Calculated properties

Formula & Functional & Remark & Result \\
\hline
BaCu2S2 (001) on top of Si (100), coincidence cell 2 & r²SCAN+rVV10 & - & minimum interfacial distance 2.25 Å; interface dipole -0.542 eV \\
MoSSe/WTe2 van der Waals heterostructure & r²SCAN+rVV10 & - & binding energy between the layers 17.5 meV/Å²; interlayer distance d 3.74 Å; interface dipole 0.0361 eV \\
Nb2Se3 (10-1) on top of SrTl (110) & r²SCAN+rVV10 & - & W_sep 1.14 J/m2; minimum interfacial distance 2.97 Å; ΔΦ (Nb2Se3 relative to SrTl) 1.61 eV \\
Pd (100) on top of LaZn (100) & r²SCAN+rVV10 & - & W_sep 4.23 J/m2; minimum interfacial distance 2.40 Å; ΔΦ (Pd relative to LaZn) 1.04 eV \\
Cr3Si (111) on top of TaIrTe4 (001) & r²SCAN+rVV10 & - & W_sep 1.65 J/m2; minimum interfacial distance 2.57 Å; ΔΦ (Cr3Si relative to TaIrTe4) -0.395 eV \\
TaN (10-10) (P-6m2) on top of Nb3B4 (001) & r²SCAN+rVV10 & - & W_sep 3.50 J/m2; minimum interfacial distance 2.05 Å; ΔΦ (TaN relative to Nb3B4) 1.41 eV \\
Ag (111) on top of B4C (010) & r²SCAN+rVV10 & - & minimum interfacial distance 2.18 Å \\
F-43m BeSe(110) on F-43m TmNiSb(110) & r²SCAN+rVV10 with HSE06 band edges & 4f levels left out & barrier height for holes going from BeSe to TmNiSb -1.55 eV; barrier height for electrons going from TmNiSb to BeSe 1.40 eV \\
P63/mmc GaSe(0001) on R-3m Ge4As2Te7(0001) & r²SCAN+rVV10 & - & W_sep 0.235 J/m2; minimum interfacial distance 3.73 Å; interface dipole -0.0332 eV \\
Pm-3m VRh3(110) on Pnma Sb2S3(101), fit 2 & r²SCAN+rVV10 with HSE06 band edges & this method failed a lab check: a barrier's change between two metals on one substrate & barrier height Φ_Bn 0.970 eV; barrier height Φ_Bp 0.815 eV \\
I4/mmm Bi2O2Se(103) on Pa-3 PtP2(110) & r²SCAN+rVV10 with HSE06 band edges & - & barrier height for holes going from Bi2O2Se to PtP2 -0.618 eV; barrier height for electrons going from PtP2 to Bi2O2Se -1.43 eV \\
Ti9Se2 (010) on top of α-W (100), coincidence cell 2 & r²SCAN+rVV10 & - & W_sep 4.23 J/m2; minimum interfacial distance 2.48 Å; ΔΦ (Ti9Se2 relative to W) -0.281 eV \\